{"compound": "neutral C atom interacting with a neutral Se atom in vacuum", "system": "state: lowest found, energy reference: free atoms", "method": "scalar-relativistic LDA", "remark": "not checked against measurements", "energy relative to the separated atoms at R = 0.4 Å [eV]": 838.5, "energy relative to the separated atoms at R = 0.45 Å [eV]": 598.6, "energy relative to the separated atoms at R = 0.5 Å [eV]": 436.8, "energy relative to the separated atoms at R = 0.6 Å [eV]": 247.2, "energy relative to the separated atoms at R = 0.7 Å [eV]": 149.3, "energy relative to the separated atoms at R = 0.8 Å [eV]": 91.41}
{"compound": "orthorhombic tantalum nickel selenide", "system": "r2SCAN-relaxed structure, a < b < c", "method": "r2SCAN+SOC + Boltzmann transport with a constant mean free path", "remark": "not checked against measurements; without dispersion, so weakly bound layers or chains may lie too far apart", "three-axis-averaged transverse orbital Δρ/ρ(0) at Bℓ = 100 T nm (ℓ the mean free path) [%]": 6.6, "three-axis-averaged transverse orbital Δρ/ρ(0) at Bℓ = 1000 T nm (ℓ the mean free path) [%]": 150, "orbital LMR at B × MFP = 100 T nm (mean of three axes) [%]": 2.8, "orbital LMR at B × MFP = 1000 T nm (mean of three axes) [%]": 19}